Computed values

| compound | symmetry | method | remark | result |
|---|---|---|---|---|
| Ga1 Ti2 | No. 194 | DFT-r2SCAN | - | largest atomic moment 1.05 μB; magnetisation 0.18 T; size of the spin polarisation at Fermi level 24 %; lead of parallel spins over the best other order 36 meV per magnetic atom |
| Ba1 Li12 Sn1 | No. 226 | DFT-r2SCAN | - | largest atomic moment 0.15 μB; magnetisation 0.06 T; size of the spin polarisation at Fermi level 30 % |
| MoPtAl | F-43m | DFT-r2SCAN | the magnetic order is undecided | largest atomic moment 0.80 μB; magnetisation 0.21 T; size of the spin polarisation at Fermi level 86 %; lead of parallel spins over the best other order 3 meV per magnetic atom |
| CaPt2O4 | P42/mmc | DFT-r2SCAN | the magnetic order is undecided | largest atomic moment 0.10 μB; magnetisation 0.07 T; size of the spin polarisation at Fermi level 26 %; lead of parallel spins over the best other order 2 meV per magnetic atom |
| Sc5MgCoRu | Cm | DFT-r2SCAN | - | largest atomic moment 0.86 μB; magnetisation 0.01 T; size of the spin polarisation at Fermi level 5 %; lead of parallel spins over the best other order 11 meV per magnetic atom |
| Cu1 Ge2 La3 | No. 62 | DFT-r2SCAN | - | largest atomic moment 0.23 μB; magnetisation 0.14 T; size of the spin polarisation at Fermi level 63 %; lead of parallel spins over the best other order 7 meV per magnetic atom |
| Cu3 Rb1 Te3 | No. 176 | DFT-r2SCAN | the magnetic order is undecided | largest atomic moment 0.14 μB; magnetisation 0.06 T; size of the spin polarisation at Fermi level 11 %; lead of parallel spins over the best other order 2 meV per magnetic atom |
| Ca5As3 | P63/mcm | r2SCAN+rVV10 | - | largest atomic moment 0.06 μB; magnetisation 0.05 T; size of the spin polarisation at Fermi level 3 % |